First-principles data

| compound | system | method | remark | result |
|---|---|---|---|---|
| dissociation of adsorbed AlCl3 into adsorbed AlCl2 and adsorbed Cl on the Al-terminated (100) surface of RuAl precovered with 5.6 Cl per nm² | 1.07 nm² surface supercell | optB88-vdW//rev-vdW-DF2 | the same calculation in rev-vdW-DF2 missed its lab check on clean surfaces' barriers; the saddle has no imaginary mode on a rigid slab; the search may have missed a lower arrangement of the layer; the clean surface's value is doubtful | energy of the transition state less that on the clean surface, both relative to the gas 0.50 eV |
| (101)-oriented alpha-cristobalite SiO$_2$ with 4.9 Q3 Si-OH surface sites per nm² | band of the antisymmetric deformation of CH3 bonded to N (mixed with the umbrella of CH3 bonded to N; 12 modes per cell) at the reacting site after the step La-O-H* + Hf(NMe2)4 → La-O-Hf(NMe2)3* + HNMe2 (earlier: LaCp3 binds at O-H and loses Cp as CpH, then H2O replaces the grafted group's Cp with OH, releasing CpH (twice)), lateral cell size 1.6 nm² | r2SCAN+rVV10 | not checked against measurements; other bonds also changed, which the equation doesn't show; the product may have lower forms | infrared intensity (per cell, field normal to the surface) 20 km/mol |